compound & space group & case & theory & remark & ΔE$_{f}$ [eV/atom] \\
\hline
Co2Ni7 & P-31m & - & DFT (PBEsol) & - & 0.0 \\
orthorhombic Ag$_{2}$Br$_{2}$SSr$_{2}$Te & Imma, no. 74 & - & PET-OMAD-S (machine-learned potential) & - & -1.2 \\
tetragonal CoRhScSi$_{2}$ & I$\bar{4}$m2, no. 119 & - & DFT (PBEsol) & - & -0.9 \\
Y3AuZn2Ga3 & P-62m & - & BEEF-vdW & - & -0.6 \\
hexagonal AsHf$_{6}$Sb$_{2}$ & P$\bar{6}$2m, no. 189 & - & DFT (r2SCAN) & - & -0.6 \\
La2PbI2 & R-3m & sheet, 1 layer & DFT-LDA & - & -1.3 \\
cubic AlCu$_{2}$Sc & Fm$\bar{3}$m, no. 225 & - & DFT (r2SCAN) & - & -0.4 \\
TlFeBr4 & Pnna & - & DFT (PBEsol) & not the ground state & -0.7 \\
monoclinic Cu$_{2}$MgSSiTe$_{3}$ & Pc, no. 7 & - & DFT (r2SCAN) & - & -0.4 \\
orthorhombic dititanium carbide (Ti$_{2}$C) & Pnma, no. 62 & - & BEEF-vdW & doubtful: it includes the strain energy of another functional's geometry & -0.6 \\
MgPrPtIn3 & Pmma & - & DFT (r2SCAN) & doubtful: it includes the strain energy of another functional's geometry & -0.7 \\
hexagonal C$_{7}$Nb$_{2}$W$_{5}$ & P$\bar{6}$m2, no. 187 & - & hybrid DFT (HSE06) & - & -0.2 \\
ScPtPdIn & F-43m & - & DFT (r2SCAN) & - & -1.0 \\
monoclinic LaNi$_{2}$O$_{5}$Y & Pm, no. 6 & - & DFT (r2SCAN) & - & -2.6 \\
tetragonal BeHg$_{4}$S$_{5}$ & I$\bar{4}$, no. 82 & - & DFT (r2SCAN) & - & -0.4 \\
orthorhombic AuSb$_{3}$Sn$_{4}$ & Pmn2$_{1}$, no. 31 & - & DFT (PBEsol) & - & 0.1 \\
Y6AsSb5 & C2/m & - & DFT (r2SCAN) & - & -1.5 \\
EuIrSn2 & Cmcm & - & DFT (r2SCAN) & - & -0.7 \\
monoclinic CuGaHg$_{2}$S$_{2}$Te$_{2}$ & C2, no. 5 & - & TM & doubtful: it includes the strain energy of another functional's geometry & -0.2 \\
monoclinic CdS$_{3}$TeZn$_{3}$ & Cm, no. 8 & - & BEEF-vdW & doubtful: it includes the strain energy of another functional's geometry & -0.6 \\
tetragonal Al$_{4}$As$_{2}$NP & I$\bar{4}$2m, no. 121 & - & DFT (r2SCAN) & - & -0.8 \\
tetragonal Al$_{4}$Ti$_{2}$Y & I4/mmm, no. 139 & - & DFT (PBEsol) & - & -0.4 \\
tetragonal Hf$_{4}$N$_{5}$Ti & I4/m, no. 87 & - & r²SCAN+D3(BJ) & - & -2.0 \\
monoclinic Pd$_{3}$Se$_{4}$ & C2/m, no. 12 & - & rMS-RPBEl & doubtful: it includes the strain energy of another functional's geometry & -0.2 \\
rhombohedral C$_{3}$Lu$_{8}$N & R$\bar{3}$m, no. 166 & - & r²SCAN+SOC & doubtful: it includes the strain energy of another functional's geometry & -0.7 \\
orthorhombic Co$_{5}$Ge$_{4}$HfPd & Amm2, no. 38 & - & rMS-RPBEl & doubtful: it includes the strain energy of another functional's geometry & -0.4 \\
NbMnCoGa & F-43m & - & hybrid DFT (HSE06) & doubtful: it includes the strain energy of another functional's geometry & 0.1 \\
Li2HgSnS3Te & Cm & - & DFT-LDA & doubtful: it includes the strain energy of another functional's geometry & -0.7 \\
MoWP2O8F2 & P-1 & - & DFT (r2SCAN) & doubtful: it includes the strain energy of another functional's geometry & -2.3 \\
rhombohedral As$_{2}$CuK$_{2}$Rb$_{3}$ & R$\bar{3}$m, no. 166 & - & WC & - & -0.3 \\
orthorhombic Ag$_{5}$Au$_{2}$In$_{16}$Ni & I222, no. 23 & - & hybrid DFT (HSE06) & - & -0.1 \\
orthorhombic SSe$_{3}$SnZr & Pmn2$_{1}$, no. 31 & - & DFT-LDA & doubtful: it includes the strain energy of another functional's geometry & -0.9 \\